{"compound": "Ag₃Au₃Al₂", "space_group": "P6̄2m, #189", "method": "r²SCAN", "shear elastic modulus [GPa]": 39.2, "modulus of elasticity [GPa]": 107, "Poisson's ratio": 0.36, "crystal density [g cm⁻³]": 11.9, "bulk modulus −V(∂P/∂V) [GPa]": 124, "Ranganathan–Ostoja-Starzewski anisotropy index": 0.06}